An O atom (bonded to 2 In and 1 Zn at 1.96 to 2.08 Å) in amorphous multicomponent oxide with In, Ga and Zn cations in a mole ratio of 2:1:2 (pristine, quenched model 4) was studied in DFT (r2SCAN) (remark: such values missed their lab check; a learned potential made the glass), where its quadrupole coupling C_Q of ¹⁷O equals 5.87 MHz and its field-gradient asymmetry η equals 0.58.
A Si atom (bonded to 1 H at 1.49 Å, 1 O at 1.64 Å and 2 Si at 2.32 to 2.47 Å; bonded to the added H; 1.5 Å into the Si from the interface) at interstitial H (charge 0; spin moment 1 μB; 1.9 Å into the Si from the interface) in a stack of structural model 2 of SiO₂ on (001)-oriented Si was studied in PBEsol ΔSCF on HSE06 geometries (remark: atoms' shifts narrowly missed their lab check; one small model of the interface; the frozen core made Si's shifts 12% too large in test molecules), where its initial-state part of the Si 2p shift (relative to the mean line inside the Si without the defect) equals 0.56 eV and its final-state (screening) part of the Si 2p shift (relative to the mean line inside the Si without the defect) equals 0.38 eV.
Within r²SCAN with HSE06 band edges, Li at an interstitial site in bromellite (BeO) (remark: a lower state may be missing; a further charge may be stable) is found to have a highest stable charge of 1 e and a lowest stable charge of 0.00 e.
An Al atom (in AlCl2; bonded to 2 Cl, and to 2 O of the surface) of reacted AlCl3 (split into AlCl2 (on O) and Cl (on Mo)) on Mo(110) slab with a p(2×1) array of O adatoms in threefold-coordinated hollows (½ monolayer) (coverage 0.89 × 10¹⁴ cm⁻²) was studied in r²SCAN ΔSCF on r²SCAN+rVV10 geometries (remark: not checked against measurements; other products may be lower), where its core-level Al 2p3/2 binding-energy shift (relative to Al bonded to 3 Cl in gaseous AlCl3, after adding the adsorbate-free surface's work function) equals -2.85 eV, its initial-state part of the Al 2p3/2 shift (relative to Al bonded to 3 Cl in gaseous AlCl3, after adding the adsorbate-free surface's work function) equals -0.79 eV and its final-state (screening) part of the Al 2p3/2 shift (relative to Al bonded to 3 Cl in gaseous AlCl3, after adding the adsorbate-free surface's work function) equals -2.06 eV.
Within LAK on r²SCAN geometries, an H atom (neighbours Zn at 1.72 Å (which has 3 O), Zn at 1.79 Å (3 O); nearest O at 2.58 and 2.65 Å) with the most spin in its sphere at interstitial H (charge 0; as H on metal; nearest metals Zn at 1.7 Å, Zn at 1.8 Å, Ga at 2.9 Å, In at 3.0 Å and Zn at 3.1 Å) in amorphous In-Ga-Zn oxide (In:Ga:Zn = 5:1:6) (remark: a learned potential made the glass; the structure isn't a minimum in HSE06; this form is never the stable one in HSE06) is found to have an isotropic ¹H hyperfine coupling of 440 MHz, a principal ¹H hyperfine value (smallest in size) of 439 MHz, a principal ¹H hyperfine value (middle in size) of 441 MHz and a principal ¹H hyperfine value (largest in size) of 441 MHz.
Within LAK on r²SCAN geometries, an O atom (bonded to 1 In, 1 Ga and 1 Zn; 2.93 Å from the defect) at an O vacancy holding one H (charge -1; as H on metal; the missing O was bonded to 3 In and 1 Ga; nearest metals Zn at 1.4 Å, In at 1.8 Å, In at 2.3 Å, Ga at 3.0 Å and Ga at 3.5 Å) in low-density non-crystalline InGaZnO₄ (mass density 5.53 g/cm³) (remark: such values missed their lab check; a learned potential made the glass; metals trap two of the electrons, and in HSE06 such forms are almost never as stable as charge +1; includes a lasting rearrangement of the glass) is found to have a quadrupole coupling C_Q of ¹⁷O of 4.11 MHz.
Within DFT-PBEsol, Al_Zr-V_Zr pair in Al₃Zr in I4/mmm (Strukturbericht D0_23) (remark: the same calculation in r2SCAN missed its lab check on diffusion in compounds) is found to have an effective formation energy (stoichiometric crystal at 300 °C) of 3.38 eV.
Within r²SCAN with HSE06 band edges, interstitial As in Si2CN4 in Aea2 (remark: a lower state may be missing; a further charge may be stable; the carriers may be the host's own; a charge may not be stable) is found to have a lowest stable charge of -3 e.
the reactant complex for gas-phase oxidative addition of N₂H₄ to RhCl(CO)₂ to give Rh(NH₂)₂Cl(CO)₂ (S = 0) was studied in ωB97X-D3(BJ), where its N-N distance (bond that the reaction breaks) equals 1.44 Å, its N-N Mayer bond order (bond that the reaction breaks) equals 1.08, its Rh-N distance (shorter bond that the reaction forms) equals 2.13 Å, its Rh-N Mayer bond order (shorter bond that the reaction forms) equals 0.41, its Rh-N distance (longer bond that the reaction forms) equals 2.97 Å and its Rh-N Mayer bond order (longer bond that the reaction forms) equals 0.03.
polar orthorhombic HfO₂ (space group Pca2_1) with 12.5% of the cations replaced by Gd and 12.5% by Ta (σ = 0, one Hf₂₄Gd₄Ta₄O₆₄ SQS supercell, coherent polarization reversal with polar/spacer layer exchange) was studied in DFT (LDA) (remark: not checked against measurements), where its energy of the reversed state relative to the start, with the dopants left in place equals -7.9 meV per formula unit and its spontaneous polarization (half the charge switched along c) equals 55.6 μC/cm².
Within PBEsol on r²SCAN geometries, 1/6[112̄](111) slip in Al in Fm3̄m (2% biaxial compressive strain in the plane) (remark: not checked against measurements) is found to have a unstable stacking fault energy (relaxed only along the normal) of 167 mJ/m² and a fault energy after the whole slip (relaxed only along the normal) of 125 mJ/m².
The reaction 1/2 Br2(g) → Br(surface) on initially unpassivated silver (100) surface with bromine adsorbed to an areal density of 0.8 atoms/nm² (1.33 nm² supercell) was studied in r²SCAN+rVV10 (remark: this method missed its lab check), where its mean reaction energy (from zero up to this coverage) equals -2.09 eV.
Within r²SCAN+rVV10, the etch step (*Si)2(*SiH)SiH + HCl(g) → (*Si)(*SiH)SiHCl + *SiH (HCl breaking the Si-Si back bond; biaxially strained by -2%) on Si(100)-(2×1), with one H on each dimer atom (1.14 nm² cell) (remark: not checked against measurements) is found to have an adsorption energy before reaction (negative if bound) of -0.15 eV and a reaction energy (from the separated reactants to the product) of -0.13 eV.
the aqueous cleavage of the Si-H bond of SiH-H on an edge of a ten-atom cage cut from silicon and capped with H, as on a (100) face (a cluster model of silicon) by HF (plus 3 explicit H2O, etchant conc. 1 M, proceeding associatively) was studied in ωB97M-V/C-PCM//B3LYP-D4 (remark: this method missed its lab check), where its Gibbs energy of the reactant complex relative to the separated reactants (25 °C) equals 37.8 kJ/mol, its Gibbs energy of the intermediate relative to the separated reactants (adduct, 25 °C) equals 97.6 kJ/mol, its Gibbs energy of the second transition state relative to the separated reactants (Si-H breaks and H transfer, 25 °C) equals 92.4 kJ/mol and its Gibbs energy of the product complex relative to the separated reactants (25 °C) equals -18.1 kJ/mol.
A C atom (bonded to H and C, and to 2 Rh of the surface; one of 2 alike) of intact adsorbed C2H2 on bare Rh(111) (coverage 1.01 per nm²) was studied in PBEsol ΔSCF on r²SCAN+rVV10 geometries, where its core-level C 1s binding energy (from the Fermi level, calibrated to one measured line) equals 283.66 eV.
amorphous indium zinc oxide (In:Zn = 1:1 in atomic ratio) with interstitial hydrogen (162-atom model no. 2) was studied in HISS (remark: a learned potential made the glass; not checked against measurements), where its transition level below conduction band (+1/-1, between each charge's most stable site, counting only the hydride at -1) equals -0.84 eV and its transition level below conduction band (+1/-1, between each charge's most stable site) equals -0.50 eV.
the gas-phase ion-pair formation e⁻ + FCO → CF⁺ + O⁻ + e⁻ was studied in B2GP-PLYP-D3(BJ)//ωB97X-D3(BJ) (remark: not checked against measurements), where its thermochemical threshold energy at 0 K equals 14.72 eV.
the gas-phase reaction AsH2Et → AsH + C2H6 was studied in transition-state theory on CCSD(T)//PBE0-D3(BJ) (remark: not checked against measurements; the products need a change of spin), where its log10 of the high-pressure rate constant in s⁻¹ (200 °C) equals -9.0, its log10 of the high-pressure rate constant in s⁻¹ (300 °C) equals -5.1 and its log10 of the high-pressure rate constant in s⁻¹ (400 °C) equals -2.3.
Within ωB97M-V//ωB97X-D3(BJ), gaseous TaCl2I (name: dichloroiodotantalum) (remark: not checked against measurements; a ground state's spin is unsure) is found to have a vertical ionization energy of 7.63 eV, an adiabatic ionization energy of 7.43 eV and an adiabatic electron affinity of 1.63 eV.
Within r²SCAN+rVV10//rev-vdW-DF2, the reaction Ti(N(CH3)2)Cl2* → TiCl2* + N(CH3)2* on Si/Ti-terminated C54-TiSi2(131) (axes a < b < c) (remark: this method puts whole depositions too far uphill) is found to have a reaction energy (each species adsorbed separately) of 0.33 eV.
C₂H₄* → CH₂CH* + H* on the Al-terminated Al₃Ti(110) surface was studied in optB88-vdW//rev-vdW-DF2 (remark: the same calculation in rev-vdW-DF2 missed its lab check), where its activation barrier from the adsorbed reactant equals 0.88 eV and its energy of the transition state relative to the gas-phase reactant equals 0.38 eV.
Within hybrid DFT (HSE06), Rh at an interstitial site in α-Al₂O₃ in R3̄c (net spin moment: 0 μB for charge -1, 1 μB for charge -2) (remark: the same atoms are lower as another defect; from an extrapolated curve; such barriers missed their lab check, and real ones can be far lower) is found to have a classical capture barrier from the configuration-coordinate curves (electron capture at charge -1) of 0.24 eV and a Marcus capture barrier (electron capture at charge -1) of 0.22 eV.
Within hybrid DFT (HSE06), Mg-doped monoclinic ZrO₂ (P21/c) with Mg on 3.12% of cation sites and charge-compensating vacancies on 1.56% of O sites (zero stress, one Zr₃₁MgO₆₃ special quasirandom structure (SQS)) (remark: not checked against measurements) is found to have a mean optical permittivity of 4.44.
Ga at the Al position in AlSb (electrically neutral) was studied in r²SCAN + T-matrix and Boltzmann transport (remark: this method missed its lab check), where its threshold defect concentration (lowering the lattice thermal conductivity at 300 K by 10%) equals 2.4e+19 cm⁻³ and its threshold defect concentration (lowering the lattice thermal conductivity at 300 K by 50%) equals 3.7e+20 cm⁻³.
C on O's site next to a vacancy of O in β-Ga2O3 in C2/m (charge +1, spin 1/2, on the O site with 3 Ga at a mean 1.91 Å and the O site with 4 Ga at a mean 2.01 Å, about Cs symmetry, nucleus: Ga with 3 O at 1.87 to 1.89 Å and 1 C at 1.94 Å, 1.94 Å from the atom with the most spin) was studied in hybrid DFT (HSE06) (remark: this charge is never the stable one), where its quadrupole coupling eQVzz/h of ⁶⁹Ga equals -40.6 MHz, its field-gradient asymmetry η equals 0.36, its net spin on the atom (in its Voronoi cell) equals 0.018 electrons, its net s spin on the atom (in its PAW sphere) equals -0.006 electrons, its net p spin on the atom (in its PAW sphere) equals 0.002 electrons and its net d spin on the atom (in its PAW sphere) equals 0.013 electrons.
Within LC-ωPBE-D3(BJ)/SMD//B3LYP-D4, Ge–Si oxidation by HO₂⁻(aq) in SiGe modeled as the GeH(SiH₃)F-SiH₃ cluster (stepwise oxidative pathway, 1 M etchant, 3 added explicit waters) (remark: this method missed its lab check; the vibrations don't confirm a saddle) is found to have a Gibbs energy of the second transition state relative to the separated reactants (Si-O forms and Ge-O breaks, 25 °C) of 23.9 kJ/mol.
CCCHCHCHCC* → CCCHCCHCC* + H* on Ru(101̄5) was studied in harmonic transition-state theory on r²SCAN+rVV10//rev-vdW-DF2 (remark: the same calculation in rev-vdW-DF2 missed its lab check on barriers), where its log10 of the forward rate constant in s⁻¹ (200 °C) equals 1.6, its log10 of the forward rate constant in s⁻¹ (300 °C) equals 3.6, its log10 of the forward rate constant in s⁻¹ (400 °C) equals 5.1 and its log10 of the backward rate constant in s⁻¹ (300 °C, per site at unit coverages) equals -0.2.
one HCl molecule on free-standing nanoporous monolayer h-BN (one six-atom ring removed, 6 rim atoms each terminated by one H) (in the physisorbed state) was studied in r²SCAN+rVV10, where its largest displacement of an atom of the sheet equals 0.46 Å and its net spin moment equals 0.00 μB.
Co at the Ga position in GaN (charge -1, spin 3/2, about C3v symmetry, nucleus: Co with 4 N at 2.02 to 2.03 Å, part of the defect and with the most spin) was studied in hybrid DFT (HSE06), where its net spin on the atom (in its Voronoi cell) equals 2.666 electrons, its net s spin on the atom (in its PAW sphere) equals 0.012 electrons, its net p spin on the atom (in its PAW sphere) equals 0.068 electrons and its net d spin on the atom (in its PAW sphere) equals 2.523 electrons.
Within B2GP-PLYP-D3(BJ)//ωB97X-D3(BJ), the gas-phase dissociative ionization e⁻ + TiCp → Ti⁺ + Cp + 2 e⁻ (remark: not checked against measurements; a ground state's spin is unsure) is found to have a thermochemical threshold energy at 0 K of 10.31 eV.
Within ωB97M-V//ωB97X-D3(BJ), the gas-phase dissociation FeCpH → FeH + Cp (remark: not checked against measurements; unsure, as CCSD(T) disagrees) is found to have a bond dissociation energy at 0 K of 3.56 eV.
Within harmonic transition-state theory on RPBE//rev-vdW-DF2, *CH₃CHC(CH)CHCHCH → *CHCHCHCCH + *CH₃CH on the Si-terminated (111) facet of CoSi₂ is found to have a log10 of the forward rate constant in s⁻¹ (200 °C) of 3.5, a log10 of the forward rate constant in s⁻¹ (300 °C) of 5.2, a log10 of the forward rate constant in s⁻¹ (400 °C) of 6.5 and a log10 of the backward rate constant in s⁻¹ (300 °C, per site at unit coverages) of 3.3.